Simulation summary

Calculations on the O atom (of those within 4 Å) whose 1s level changes most at an O vacancy holding one H (charge +1) in amorphous In-Zn-O with In:Zn = 1:3 with LAK on r2SCAN geometries (remark: such values missed their lab check; a learned potential made the glass; some sites aren't minima in HSE06; some sites include a lasting rearrangement of the glass) yield a mean absolute nuclear quadrupole coupling constant C_Q of oxygen-17 across 12 sites of 3.10 MHz, a 12-site minimum of the magnitude of C_Q = eQV_zz/h for O-17 of 1.15 MHz, a maximum absolute nuclear quadrupole coupling constant C_Q of oxygen-17 among 12 sites of 4.79 MHz and a spread (1 s.d.) in the absolute value of the nuclear quadrupole coupling constant C_Q of ¹⁷O among 12 sites of 1.02 MHz.
With DFT-HSE06, we obtain for the point defect Sb_{Be} in wurtzite beryllium oxide in P63mc a distance between Sb and its nearest neighbor O in the -3 charge state of 2.09 Å, a distance of the Sb atom from the lattice site, charge -3 of 0.62 Å, a distance between Sb and its nearest neighbor O in the -4 charge state of 2.30 Å, a distance of the Sb atom from the lattice site, charge -4 of 0.20 Å, a distance between Sb and its nearest neighbor Be in the -5 charge state of 2.31 Å and a distance of the Sb atom from the lattice site, charge -5 of 0.12 Å.